First-principles data

Compound	Symmetry	System	Functional	Remark	Result
PbCd2ZnSe4	Cm	-	r2SCAN+SOC	-	orientationally averaged effective hole mass (harmonic average) 0.394 m_0
RhCo3Ni2Al6(001) surface	C2/m, monoclinic	12.2 Å film	HSEsol	-	computed Eg 0.00 eV
Ca2PtAu	Amm2	neutral Pt-on-Au antisite, 24-atom cell, from the pure elements	GGA-PBEsol	-	E_f -0.08 eV
Ti3Pd5	P4/mmm, tetragonal	point defect W_{Pd} (next to 5 Pd and 5 Ti), 1 in 20	r²SCAN	-	cell parameter a 3.269 Å; unit-cell parameter c 11.54 Å; average distance from the dopant site to its 10 nearest neighbors 2.761 Å; ΔV/V (per-atom volumes) 0.396 %
Ni15Sn4Sb	P4/mmm, tetragonal	point defect Bi_{Sn} (site 1 of 2), 25% Bi	r²SCAN	-	cell parameter a 3.710 Å; unit-cell parameter c 18.52 Å; average distance from the dopant site to its 12 nearest neighbors 2.664 Å; ΔV/V (per-atom volumes) 1.650 %
TiNiSi-type MnCoSi	-	-	GAM	doubtful: the average over energy may be far from the value at the Fermi level itself, and can even change the other way	DOS near EF (about ±0.4 eV) 0.466 states/eV per atom
Al3B2P5	Imm2, orthorhombic	-	GGA-PBEsol	-	ΔEf -0.33 eV/atom
BaMgSnAs2	Cc, monoclinic	point defect Ca_{Ba}, 1 in 6	AM05	-	DOS near EF (about ±0.4 eV) 0.137 states/eV per atom
YFeB	P4/nmm	-	PBEsol+SOC	-	magnetic moment per atom 0.27 μ_B/atom
SrPtAl6	P4/mmm, tetragonal	point defect V_{Pt}⁰, 32-atom cell	rVV10	-	DOS near EF (about ±0.4 eV) 0.311 states/eV per atom
1T-titanium disulfide	P-3m1, trigonal	point defect Zr_{Ti}, 1 in 9	MS0	doubtful: it includes the strain energy of another functional's geometry	substitution energy E_sub -0.56 eV
MgHgTeSe	Pm	-	GGA-PBEsol	-	ΔEf -0.57 eV/atom
Hf3Ru2Pd	-	film, in (101) orientation,, about 12 Å thick ({310} on the underlying cubic axes)	PBEsol+DMFT	-	largest long-lived d-shell local moment in the paramagnetic state 0.084 μ_B; largest equal-time local magnetic moment of any d shell 1.473 μ_B; quasiparticle mass enhancement factor m*/mb 1.041
Sn3TeSe8	-	Bi substituting for Se (next to 3 Sn) in a sheet, 1 in 24	rVV10	-	computed maximum gap around the Fermi energy 0.333 eV; computed ε(lowest unoccupied) − ε(highest occupied) 0.000 eV
Al3P2Sb	Imm2	neutral Al vacancy (next to 2 P and 2 Sb), 54-atom cell, from the pure elements	GGA-PBEsol	-	E_f 2.64 eV
VMo(100) surface	Pmmn, orthorhombic	9.2 Å film	r2SCAN+SOC	-	WF 4.13 eV